{"compound": "amorphous In-Zn oxide (In:Zn = 1:5)", "system": "O atom (bonded to 4 Zn at 1.96 to 2.04 Å) (the higher in coupling of 2 such), defect-free, quenched sample 5", "method": "r2SCAN with semicore states", "remark": "such values missed their lab check; a learned potential made the glass", "¹⁷O NMR quadrupolar coupling parameter C_Q [MHz]": -2.53}
{"compound": "a-In-Ga-O (cation ratio In:Ga = 1:2)", "system": "O atom (bonded to 1 In and 2 Ga; 3.99 Å from the defect) (the higher in coupling of 2 such) at an O vacancy holding two H (charge 0; as two H on metals; the missing O was bonded to 3 Ga; nearest metals Ga at 1.9 Å, Ga at 2.3 Å, Ga at 2.4 Å, Ga at 2.9 Å and Ga at 3.0 Å)", "method": "LAK on r2SCAN geometries", "remark": "such values missed their lab check; a learned potential made the glass", "¹⁷O NMR quadrupolar coupling parameter C_Q [MHz]": 5.40}
{"compound": "amorphous In-Zn oxide (In:Zn = 2:1)", "system": "O atom (bonded to 2 In and 2 Zn; 2.70 Å from the defect) at an O vacancy with one H 2.8 Å away (charge -1; as H on metal; the missing O was bonded to 3 In; the metals nearest to the vacant site are In at 1.4 Å, Zn at 2.0 Å, Zn at 2.4 Å, In at 2.5 Å and Zn at 3.2 Å)", "method": "r2SCAN", "remark": "such values missed their lab check; a learned potential made the glass; the structure isn't a minimum in HSE06; it may ionize in a larger cell; metals trap two of the electrons, and in HSE06 such forms are almost never as stable as charge +1", "¹⁷O NMR quadrupolar coupling parameter C_Q [MHz]": -2.26, "EFG tensor asymmetry": 0.36}
{"compound": "amorphous Ga-Zn oxide (Ga:Zn = 1:1)", "system": "O atom (bonded to 2 Ga and 1 Zn; 2.92 Å from the defect) at an O vacancy (charge +2; the missing O was bonded to 2 Ga and 1 Zn; nearest metals Ga at 2.0 Å, Ga at 2.4 Å, Zn at 2.7 Å, Ga at 3.5 Å and Ga at 3.7 Å)", "method": "HSE06 on r2SCAN geometries", "remark": "such values missed their lab check; a learned potential made the glass", "¹⁷O NMR quadrupolar coupling parameter C_Q [MHz]": 5.00}
{"compound": "amorphous indium gallium zinc oxide with an atomic ratio of In:Ga:Zn = 3:1:2", "system": "O atom (bonded to 4 In; 3.25 Å from the defect) at interstitial H (charge -1; as H on metal; nearest metals Zn at 1.7 Å, In at 1.8 Å, In at 2.8 Å, In at 2.8 Å and Ga at 3.4 Å)", "method": "LAK on r2SCAN geometries", "remark": "such values missed their lab check; a learned potential made the glass; usually not the lowest form at this charge", "¹⁷O NMR quadrupolar coupling parameter C_Q [MHz]": 1.39}
{"compound": "Ga₂O₃ (amorphous)", "system": "O atom (bonded to 3 Ga; 2.68 Å from the defect) at an O vacancy (charge 0; the missing O was bonded to 3 Ga; nearest metals Ga at 1.4 Å, Ga at 1.6 Å, Ga at 2.3 Å, Ga at 3.1 Å and Ga at 3.6 Å)", "method": "r2SCAN", "remark": "such values missed their lab check; a learned potential made the glass", "¹⁷O NMR quadrupolar coupling parameter C_Q [MHz]": 5.79, "EFG tensor asymmetry": 0.46}
{"compound": "amorphous Ga-Zn oxide (Ga:Zn = 1:5)", "system": "O atom (bonded to 2 Ga and 1 Zn at 1.86 to 2.06 Å), defect-free, quenched sample 4", "method": "LAK on r2SCAN geometries", "remark": "such values missed their lab check; a learned potential made the glass", "¹⁷O NMR quadrupolar coupling parameter C_Q [MHz]": 4.11}
{"compound": "a-In-Ga-O (cation ratio In:Ga = 2:1)", "system": "O atom (bonded to 3 In and 1 Ga; 2.73 Å from the defect) at an O vacancy with one H 2.8 Å away (charge -1; as H on metal; the missing O was bonded to 2 In and 2 Ga; the metals nearest to the vacant site are In at 1.8 Å, Ga at 1.9 Å, In at 2.2 Å, Ga at 2.5 Å and Ga at 3.6 Å)", "method": "LAK on r2SCAN geometries", "remark": "such values missed their lab check; a learned potential made the glass; metals trap two of the electrons, and in HSE06 such forms are almost never as stable as charge +1; includes a lasting rearrangement of the glass", "¹⁷O NMR quadrupolar coupling parameter C_Q [MHz]": 3.30}
{"compound": "a-In-Ga-O (cation ratio In:Ga = 1:1)", "system": "O atom (bonded to 1 In and 2 Ga; 3.32 Å from the defect) at an O vacancy (charge +2; the missing O was bonded to 2 In and 1 Ga; nearest metals In at 1.9 Å, In at 2.3 Å, Ga at 2.6 Å, Ga at 3.1 Å and In at 3.2 Å)", "method": "HSE06 on r2SCAN geometries", "remark": "such values missed their lab check; a learned potential made the glass", "¹⁷O NMR quadrupolar coupling parameter C_Q [MHz]": 6.12}
{"compound": "amorphous In-Ga-Zn oxide (In:Ga:Zn = 3:2:1)", "system": "O atom (neighbours Ga at 1.88 Å (which has 3 O), Zn at 1.93 Å (4 O), In at 2.14 Å (6 O); 2.49 Å from the defect) at an O vacancy holding one H (charge -1; as H on metal; the missing O was bonded to 2 In and 2 Ga; nearest metals Ga at 1.6 Å, In at 2.1 Å, Ga at 2.2 Å, In at 2.8 Å and Zn at 3.4 Å)", "method": "HSE06 on r2SCAN geometries", "remark": "such values missed their lab check; a learned potential made the glass; it may ionize in a larger cell; metals trap two of the electrons, and in HSE06 such forms are almost never as stable as charge +1", "¹⁷O NMR quadrupolar coupling parameter C_Q [MHz]": 4.32, "EFG tensor asymmetry": 0.39}
{"compound": "a-InGaZnO₄ (cooling rate 270 K/ps)", "system": "O atom (bonded to 2 Ga and 1 Zn; 3.01 Å from the defect) at an O vacancy with one H 4.0 Å away (charge -1; as H on metal; the missing O was bonded to 2 In and 1 Ga; the metals nearest to the vacant site are Zn at 1.7 Å, In at 2.0 Å, In at 2.5 Å, Zn at 3.0 Å and Ga at 3.5 Å)", "method": "r2SCAN", "remark": "such values missed their lab check; a learned potential made the glass; it may ionize in a larger cell; metals trap two of the electrons, and in HSE06 such forms are almost never as stable as charge +1; the sign means little, as η is near 1", "¹⁷O NMR quadrupolar coupling parameter C_Q [MHz]": 3.12, "EFG tensor asymmetry": 0.96}
{"compound": "a-Ga-Zn-O (cation ratio Ga:Zn = 1:2)", "system": "O atom (bonded to 4 Zn; 2.98 Å from the defect) at an O vacancy holding one H (charge -1; as H on metal; the missing O was bonded to 1 Ga and 2 Zn; nearest metals Zn at 1.4 Å, Ga at 1.6 Å, Zn at 2.3 Å, Zn at 3.2 Å and Zn at 3.3 Å)", "method": "r2SCAN", "remark": "such values missed their lab check; a learned potential made the glass; metals trap two of the electrons, and in HSE06 such forms are almost never as stable as charge +1", "¹⁷O NMR quadrupolar coupling parameter C_Q [MHz]": 1.62, "EFG tensor asymmetry": 0.58}
{"compound": "amorphous indium gallium zinc oxide with an atomic ratio of In:Ga:Zn = 1:3:2", "system": "O atom (bonded to 2 Ga and 1 Zn; 3.21 Å from the defect) at interstitial H (charge -1; as H on metal; nearest metals Ga at 1.8 Å, Zn at 1.8 Å, Zn at 2.8 Å, In at 2.9 Å and Ga at 3.1 Å)", "method": "r2SCAN", "remark": "such values missed their lab check; a learned potential made the glass; usually not the lowest form at this charge; the sign means little, as η is near 1", "¹⁷O NMR quadrupolar coupling parameter C_Q [MHz]": 4.91, "EFG tensor asymmetry": 1}
{"compound": "amorphous indium gallium zinc oxide with an atomic ratio of In:Ga:Zn = 1:4:1", "system": "O atom (bonded to 3 Ga at 1.86 to 1.99 Å), non-defective cell, melt-quench realization 7", "method": "LAK on r2SCAN geometries", "remark": "such values missed their lab check; a learned potential made the glass", "¹⁷O NMR quadrupolar coupling parameter C_Q [MHz]": 5.50}
{"compound": "amorphous indium gallium zinc oxide with an atomic ratio of In:Ga:Zn = 2:1:2", "system": "O atom (bonded to 2 In and 1 Zn; to 3 In and 1 Zn without the defect; 2.81 Å from the defect) at an O vacancy holding one H (charge -1; as H on metal; the missing O was bonded to 3 In and 1 Ga; nearest metals Ga at 1.8 Å, In at 2.2 Å, In at 2.4 Å, In at 2.5 Å and Ga at 3.4 Å)", "method": "r2SCAN", "remark": "such values missed their lab check; a learned potential made the glass; it may ionize in a larger cell; metals trap two of the electrons, and in HSE06 such forms are almost never as stable as charge +1", "¹⁷O NMR quadrupolar coupling parameter C_Q [MHz]": 4.32, "EFG tensor asymmetry": 0.78}
{"compound": "a-In-Zn-O (cation ratio In:Zn = 1:2)", "system": "O atom (bonded to 4 Zn at 1.95 to 2.10 Å), non-defective cell, melt-quench realization 6", "method": "LAK on r2SCAN geometries", "remark": "such values missed their lab check; a learned potential made the glass", "¹⁷O NMR quadrupolar coupling parameter C_Q [MHz]": 1.83}
{"compound": "amorphous In-Ga-Zn oxide (In:Ga:Zn = 4:2:3)", "system": "O atom (bonded to 1 In and 3 Zn; 3.33 Å from the defect) at an O vacancy holding one H (charge -1; as H on metal; the missing O was bonded to 1 In, 1 Ga and 1 Zn; nearest metals Ga at 1.8 Å, Zn at 2.5 Å, In at 2.6 Å, Zn at 3.0 Å and In at 3.5 Å)", "method": "HSE06 on r2SCAN geometries", "remark": "such values missed their lab check; a learned potential made the glass; it may ionize in a larger cell; metals trap two of the electrons, and in HSE06 such forms are almost never as stable as charge +1", "¹⁷O NMR quadrupolar coupling parameter C_Q [MHz]": 0.96}
{"compound": "amorphous In-Ga-Zn oxide (In:Ga:Zn = 3:1:1)", "system": "O atom (of a hydroxyl; neighbours Zn at 1.98 Å (which has 4 O), In at 2.10 Å (5 O); H at 0.973 Å; 0.97 Å from the defect) at interstitial H (charge +1; as a hydroxyl; nearest metals Zn at 2.4 Å, In at 2.6 Å, In at 2.7 Å, In at 2.8 Å and In at 3.4 Å)", "method": "HSE06 on r2SCAN geometries", "remark": "such values missed their lab check; a learned potential made the glass; the sign means little, as η is near 1", "¹⁷O NMR quadrupolar coupling parameter C_Q [MHz]": 6.09, "EFG tensor asymmetry": 0.94}
{"compound": "a-Ga-Zn-O (cation ratio Ga:Zn = 2:1)", "system": "O atom (bonded to 2 Ga and 1 Zn; to 2 Ga and 2 Zn without the defect; 2.47 Å from the defect) at interstitial H (charge -1; as a hydroxyl; nearest metals Ga at 2.4 Å, Zn at 2.5 Å, Zn at 2.6 Å, Zn at 2.6 Å and Ga at 2.7 Å)", "method": "HSE06 on r2SCAN geometries", "remark": "such values missed their lab check; a learned potential made the glass; metals trap two of the electrons; includes a lasting rearrangement of the glass", "¹⁷O NMR quadrupolar coupling parameter C_Q [MHz]": 4.34}
{"compound": "amorphous indium gallium zinc oxide with an atomic ratio of In:Ga:Zn = 4:1:1", "system": "O atom (bonded to 4 In; 3.48 Å from the defect) at an O vacancy (charge 0; the missing O was bonded to 4 In; nearest metals In at 1.9 Å, In at 2.2 Å, In at 2.3 Å, In at 2.7 Å and In at 3.9 Å)", "method": "r2SCAN", "remark": "such values missed their lab check; a learned potential made the glass", "¹⁷O NMR quadrupolar coupling parameter C_Q [MHz]": -3.66, "EFG tensor asymmetry": 0.49}
{"compound": "a-In-Zn-O (cation ratio In:Zn = 5:1)", "system": "O atom (bonded to 4 In; 2.78 Å from the defect) at an O vacancy holding one H (charge +1; as H on metal; the missing O was bonded to 3 In and 1 Zn; nearest metals In at 2.1 Å, In at 2.2 Å, In at 2.6 Å, Zn at 3.3 Å and In at 3.4 Å)", "method": "LAK on r2SCAN geometries", "remark": "such values missed their lab check; a learned potential made the glass", "¹⁷O NMR quadrupolar coupling parameter C_Q [MHz]": -2.34}
{"compound": "a-In-Zn-O (cation ratio In:Zn = 1:3)", "system": "O atom (bonded to 2 In and 2 Zn; 3.42 Å from the defect) at an O vacancy (charge +2; the missing O was bonded to 1 In and 3 Zn; nearest metals Zn at 2.1 Å, Zn at 2.1 Å, In at 2.5 Å, Zn at 2.8 Å and In at 3.3 Å)", "method": "LAK on r2SCAN geometries", "remark": "such values missed their lab check; a learned potential made the glass", "¹⁷O NMR quadrupolar coupling parameter C_Q [MHz]": 2.55}
{"compound": "amorphous indium gallium zinc oxide with an atomic ratio of In:Ga:Zn = 2:1:1", "system": "O atom (bonded to 3 In and 1 Ga; to 2 In and 1 Ga without the defect; 3.37 Å from the defect) at an O vacancy with one H 3.7 Å away (charge -1; as H on metal; the missing O was bonded to 1 In, 1 Ga and 1 Zn; the metals nearest to the vacant site are In at 2.2 Å, In at 2.6 Å, Ga at 3.3 Å, Zn at 3.6 Å and Ga at 3.8 Å)", "method": "LAK on r2SCAN geometries", "remark": "such values missed their lab check; a learned potential made the glass; it may ionize in a larger cell; metals trap two of the electrons, and in HSE06 such forms are almost never as stable as charge +1; includes a lasting rearrangement of the glass", "¹⁷O NMR quadrupolar coupling parameter C_Q [MHz]": -3.21}
{"compound": "a-In-Zn-O (cation ratio In:Zn = 1:1)", "system": "O atom (bonded to 3 In and 2 Zn; 2.92 Å from the defect) at interstitial H (charge -1; as a hydroxyl; nearest metals Zn at 2.3 Å, Zn at 2.5 Å, In at 2.8 Å, Zn at 3.3 Å and In at 3.3 Å)", "method": "r2SCAN", "remark": "such values missed their lab check; a learned potential made the glass; it may ionize in a larger cell; metals trap two of the electrons, and in HSE06 such forms are almost never as stable as charge +1", "¹⁷O NMR quadrupolar coupling parameter C_Q [MHz]": 1.06, "EFG tensor asymmetry": 0.37}
{"compound": "amorphous indium gallium zinc oxide with an atomic ratio of In:Ga:Zn = 2:3:1", "system": "O atom (bonded to 2 In and 1 Ga; 2.94 Å from the defect) at an O vacancy holding one H (charge +1; as H on metal; the missing O was bonded to 2 In and 2 Ga; nearest metals Ga at 1.9 Å, Ga at 2.4 Å, In at 2.4 Å, In at 2.8 Å and In at 3.4 Å)", "method": "LAK on r2SCAN geometries", "remark": "such values missed their lab check; a learned potential made the glass", "¹⁷O NMR quadrupolar coupling parameter C_Q [MHz]": 4.56}
{"compound": "a-In-Ga-O (cation ratio In:Ga = 3:1)", "system": "O atom (bonded to 4 In at 2.04 to 2.32 Å), non-defective cell, melt-quench realization 8", "method": "r2SCAN with semicore states", "remark": "such values missed their lab check; a learned potential made the glass", "¹⁷O NMR quadrupolar coupling parameter C_Q [MHz]": -3.26}
{"compound": "amorphous In-Ga oxide (In:Ga = 1:5)", "system": "O atom (bonded to 3 Ga; 3.17 Å from the defect) at an O vacancy (charge +2; the missing O was bonded to 1 In and 2 Ga; nearest metals In at 2.3 Å, Ga at 2.5 Å, Ga at 2.9 Å, Ga at 3.1 Å and Ga at 3.3 Å)", "method": "HSE06 on r2SCAN geometries", "remark": "such values missed their lab check; a learned potential made the glass; includes a lasting rearrangement of the glass", "¹⁷O NMR quadrupolar coupling parameter C_Q [MHz]": 5.08}
{"compound": "In₂O₃ (amorphous)", "system": "O atom (bonded to 4 In; 3.19 Å from the defect) at an O vacancy holding one H (charge +1; as H on metal; the missing O was bonded to 4 In; nearest metals In at 2.0 Å, In at 2.1 Å, In at 2.2 Å, In at 2.9 Å and In at 3.5 Å)", "method": "LAK on r2SCAN geometries", "remark": "such values missed their lab check; a learned potential made the glass", "¹⁷O NMR quadrupolar coupling parameter C_Q [MHz]": 5.04}
{"compound": "amorphous In-Ga-Zn oxide (In:Ga:Zn = 1:1:2)", "system": "O atom (bonded to 2 Ga and 2 Zn; 3.53 Å from the defect) at an O vacancy with one H 4.8 Å away (charge -1; as H on metal; the missing O was bonded to 1 In and 2 Zn; the metals nearest to the vacant site are In at 1.4 Å, Zn at 2.0 Å, Zn at 2.5 Å, Zn at 3.1 Å and Zn at 3.3 Å)", "method": "HSE06 on r2SCAN geometries", "remark": "such values missed their lab check; a learned potential made the glass; metals trap two of the electrons, and in HSE06 such forms are almost never as stable as charge +1", "¹⁷O NMR quadrupolar coupling parameter C_Q [MHz]": -1.48}
{"compound": "amorphous indium gallium zinc oxide with an atomic ratio of In:Ga:Zn = 1:1:4", "system": "O atom (bonded to 2 In and 1 Zn; to 2 In and 2 Zn without the defect; 2.67 Å from the defect) at an O vacancy holding two H (charge +2; as one H on metal and a hydroxyl; the missing O was bonded to 1 In, 1 Ga and 2 Zn; nearest metals Ga at 1.9 Å, Zn at 2.0 Å, In at 2.6 Å, Ga at 3.3 Å and Zn at 3.5 Å)", "method": "HSE06 on r2SCAN geometries", "remark": "such values missed their lab check; a learned potential made the glass; the structure isn't a minimum in HSE06", "¹⁷O NMR quadrupolar coupling parameter C_Q [MHz]": 5.55}
{"compound": "amorphous indium gallium zinc oxide with an atomic ratio of In:Ga:Zn = 1:2:1", "system": "O atom (bonded to 1 In, 1 Ga and 1 Zn; 3.72 Å from the defect) at interstitial H (charge -1; as H on metal; nearest metals Ga at 1.7 Å, In at 2.1 Å, Zn at 3.5 Å, Ga at 3.6 Å and Ga at 3.8 Å)", "method": "HSE06 on r2SCAN geometries", "remark": "such values missed their lab check; a learned potential made the glass; usually not the lowest form at this charge; includes a lasting rearrangement of the glass", "¹⁷O NMR quadrupolar coupling parameter C_Q [MHz]": 3.86}
{"compound": "amorphous indium gallium zinc oxide with an atomic ratio of In:Ga:Zn = 5:1:3", "system": "O atom (bonded to 2 In and 1 Zn; 3.02 Å from the defect) at interstitial H (charge +1; as a hydroxyl; nearest metals Zn at 2.3 Å, Zn at 2.4 Å, Zn at 2.6 Å, In at 2.8 Å and Zn at 3.0 Å)", "method": "LAK on r2SCAN geometries", "remark": "such values missed their lab check; a learned potential made the glass", "¹⁷O NMR quadrupolar coupling parameter C_Q [MHz]": 4.05}